DFT results

Within PBE0-D3(BJ)//ωB97X-D3(BJ), the gas-phase dissociation InMe(iBu) → InMe + iBu (remark: not checked against measurements) is found to have a bond dissociation energy D_0 of 0.96 eV.
Within ωB97M-V//ωB97X-D3(BJ), the gas-phase dissociation InMe(dmae) → InMe + dmae (dmae: 2-dimethylaminoethoxo) (remark: not checked against measurements) is found to have a bond dissociation energy D_0 of 2.38 eV.
Within PBE0-D3(BJ)//ωB97X-D3(BJ), the gas-phase dissociation TiO → Ti + O (remark: not checked against measurements; a ground state's spin is unsure) is found to have a bond dissociation energy D_0 of 6.92 eV.
the gas-phase dissociation RuF2(CO)2 → RuF(CO)2 + F was studied in B2GP-PLYP-D3(BJ)//ωB97X-D3(BJ) (remark: not checked against measurements; a ground state's spin is unsure), where its bond dissociation energy D_0 equals 3.17 eV.
the unimolecular gas-phase decomposition of Co(CO)(NO)(PF₃) to Co(CO)(NO) + PF₃ was studied in PBE0-D3(BJ)//ωB97X-D3(BJ) (remark: not checked against measurements), where its bond dissociation energy D_0 equals 1.28 eV.
the gas-phase dissociation HfCl2(OH)2 → HfCl(OH)2 + Cl was studied in ωB97M-V//ωB97X-D3(BJ) (remark: not checked against measurements), where its bond dissociation energy D_0 equals 5.35 eV.
Within r²SCAN-D4//ωB97X-D3(BJ), the gas-phase dissociation AlMe2(OPh) → AlMe2 + OPh (remark: not checked against measurements) is found to have a bond dissociation energy D_0 of 4.12 eV.
Within B2GP-PLYP-D3(BJ)//ωB97X-D3(BJ), the vapor-phase elimination of atomic F from NbFCl₂ to give NbCl₂ (remark: not checked against measurements) is found to have a bond dissociation energy D_0 of 5.81 eV.
the gas-phase dissociation AlH(NHMe) → Al(NHMe) + H was studied in B2GP-PLYP-D3(BJ)//ωB97X-D3(BJ) (remark: not checked against measurements), where its bond dissociation energy D_0 equals 1.77 eV.
Within CCSD(T)//ωB97X-D3(BJ), the gas-phase dissociation Si(vinyl)Cl3 → SiCl3 + C2H3 (remark: not checked against measurements) is found to have a bond dissociation energy D_0 of 4.33 eV.
the gas-phase dissociation AlMe(iPr) → Al(iPr) + CH3 was studied in PBE0-D3(BJ)//ωB97X-D3(BJ) (remark: not checked against measurements), where its bond dissociation energy D_0 equals 2.00 eV.
Within r²SCAN-D4//ωB97X-D3(BJ), the gas-phase dissociation C6F12O → CF3CFC(O)CF(CF3)2 + F (parent molecule: perfluoro(2-methyl-3-pentanone)) (remark: not checked against measurements) is found to have a bond dissociation energy D_0 of 4.32 eV.
Within PBE0-D3(BJ)//ωB97X-D3(BJ), the vapor-phase elimination of atomic Cl from InCl₂(OH) to give InCl(OH) (remark: not checked against measurements) is found to have a bond dissociation energy D_0 of 3.63 eV.
the gas-phase dissociation PdCp(NH2) → Pd(NH2) + Cp was studied in r²SCAN-D4//ωB97X-D3(BJ) (remark: not checked against measurements), where its bond dissociation energy D_0 equals 2.43 eV.
Within CCSD(T)//ωB97X-D3(BJ), the vapor-phase elimination of atomic I from ZrOI to give ZrO (remark: not checked against measurements; some of this molecule's thresholds have a large triples correction; a ground state's spin is unsure) is found to have a bond dissociation energy D_0 of 3.27 eV.
Within B2GP-PLYP-D3(BJ)//ωB97X-D3(BJ), the unimolecular gas-phase decomposition of Ru(OAc)₃ to Ru(OAc)₂ + OAc (remark: not checked against measurements) is found to have a bond dissociation energy D_0 of 3.28 eV.
the gas-phase dissociation CuF(dmap) → Cu(dmap) + F (dmap: 1-dimethylamino-2-propoxo) was studied in ωB97M-V//ωB97X-D3(BJ) (remark: not checked against measurements), where its bond dissociation energy D_0 equals 4.49 eV.
Within ωB97M-V//ωB97X-D3(BJ), the gas-phase dissociation SeCl(OEt) → Se(OEt) + Cl (remark: not checked against measurements) is found to have a bond dissociation energy D_0 of 2.64 eV.
the gas-phase dissociation Hguan → guan + H (parent molecule: N,N'-diisopropyl-N'',N''-dimethylguanidine, guan: the neutral radical of the N,N'-diisopropyl-2-dimethylamidoguanidinato ligand) was studied in B2GP-PLYP-D3(BJ)//ωB97X-D3(BJ) (remark: not checked against measurements), where its bond dissociation energy D_0 equals 4.15 eV.
the gas-phase dissociation CdBr → Cd + Br was studied in r²SCAN-D4//ωB97X-D3(BJ) (remark: not checked against measurements), where its bond dissociation energy D_0 equals 1.72 eV.
Within r²SCAN-D4//ωB97X-D3(BJ), the gas-phase dissociation Cu(acac)(PF3) → Cu(PF3) + acac (acac: acetylacetonato) (remark: not checked against measurements) is found to have a bond dissociation energy D_0 of 4.61 eV.
the gas-phase dissociation CF2ClBr → CF2Br + Cl was studied in B2GP-PLYP-D3(BJ)//ωB97X-D3(BJ) (remark: not checked against measurements), where its bond dissociation energy D_0 equals 3.31 eV.
the gas-phase dissociation Ir(MeCp)(cod) → Ir(cod) + MeCp (cod: 1,5-cyclooctadiene) was studied in PBE0-D3(BJ)//ωB97X-D3(BJ) (remark: not checked against measurements), where its bond dissociation energy D_0 equals 4.91 eV.
Within PBE0-D3(BJ)//ωB97X-D3(BJ), the gas-phase dissociation GaMe2Ph → GaMePh + CH3 (remark: not checked against measurements) is found to have a bond dissociation energy D_0 of 3.18 eV.